DFT results

| crystal | symmetry | case | functional | calculated electronic band gap [eV] |
|---|---|---|---|---|
| tetragonal strontium calcium molybdenum oxide SrCaMo$_2$O$_8$ | I-4 | superlattice, 1/1 stacking | HSE06 | 5.0 |
| tetragonal GaAlIr$_2$Fe$_2$Ti$_2$ | P-4m2 | superlattice, 2/2 stacking | HSE06 | 1.5 |
| TiGeO4 | P21 | 2 + 2 superlattice | HSE06 | 5.7 |
| CsAuSe | Cmcm | - | HSE06 | 2.6 |
| orthorhombic Hf$_2$CoNi intermetallic | Amm2 | - | HSE06 | 0.0 |
| monoclinic titanium tin sulfide TiSnS$_4$ | C2/m | - | rev-vdW-DF2 | 0.0 |
| trigonal PdRu intermetallic | P-3m1 | superlattice, 2/2 stacking | r2SCAN | 0.0 |
| tetragonal Fe$_2$CoNi$_4$W intermetallic | P4/mmm | superlattice, 1/1 stacking | HSE06 | 0.0 |
| rhombohedral rubidium aluminum bismuth hydride RbAlBiH | R3m | - | PBEsol | 0.7 |
| monoclinic NiCoPdPt$_3$Ge$_6$ | Pm | - | HSE06 | 0.0 |
| rhombohedral Hf$_2$Zr$_3$Rh intermetallic | R-3m | - | PBEsol | 0.0 |
| orthorhombic HfFeZn$_2$Ag$_2$ intermetallic | Imm2 | superlattice, 1/1 stacking | PBEsol+DMFT | 0.0 |
| monoclinic Ga$_3$Al$_3$N$_3$P$_2$As | Pm | superlattice, 1/1 stacking | HSE06 | 0.5 |
| monoclinic BaNiPdGa intermetallic | P2$_1$/m | superlattice, 2/2 stacking | r2SCAN | 0.0 |
| CdBr2 | - | sheet, two layers, turned 180°, Br over Cd | PBEsol+D3 | 3.0 |
| Ba2LiCuAs2 | C2/m | 1 + 1 superlattice | r2SCAN | 0.5 |
| hexagonal Co$_2$Cr$_2$SiGe | P-6m2 | superlattice, 1/1 stacking | PBEsol | 0.0 |
| monoclinic cesium nickel rhodium sulfide Cs$_2$NiRhS$_4$ | P2/m | superlattice, 1/1 stacking | HISS | 0.0 |
| HfTiI5Br | Amm2 | 2 + 2 superlattice | PBEsol+DMFT | 0.0 |
| tetragonal AlInPSb | P-4m2 | - | HSE06 | 0.9 |
| trigonal iron nickel carbide Fe$_3$Ni$_3$C$_2$ | P312 | superlattice, 2/2 stacking | PBEsol+DMFT | 0.0 |
| orthorhombic ordered InBr$_{0.5}$Cl$_{0.5}$ | Pmmn | superlattice, 2/2 stacking | PBEsol | 0.9 |
| rhombohedral erbium bismuth selenide Er$_2$BiSe | R-3m | - | r2SCAN | 0.0 |
| cubic yttrium titanium oxide Y$_3$TiO | Pm-3m | - | HSE06 | 0.0 |